Simulation summary

[r2SCAN+rVV10//rev-vdW-DF2] MoBr₄ adsorbed on Mo(110) with an O precoverage of 10.7 nm⁻², surface cell area 1.12 nm² (remark: the same calculation in rev-vdW-DF2 missed its lab check on clean surfaces; a bond is so stretched that an adsorbate may be little more than its pieces; the layer rearranges into a higher form than its reference, and a lower one may exist; it may split as it lands; an adsorbed state may be short-lived; the layer has a lower arrangement that the search missed): change in adsorption energy from the clean surface (positive if weaker) = 3.36 eV
[DD-PBE0] V_O defect in amorphous In-Si-Zn oxide, In/Si/Zn = 3/1/2 (remark: a learned potential made the glass; not checked against measurements; leaves out sites that trap nothing; some of its traps are shallow in r2SCAN, and may ionise in a larger cell): standard deviation over sites of the transition level (+2/0) = 0.52 eV, standard deviation over sites of the transition level (+2/0, after any downhill hop at each charge) = 0.43 eV, standard deviation over sites of the transition level (+2/0, with both charges kept at one site) = 0.58 eV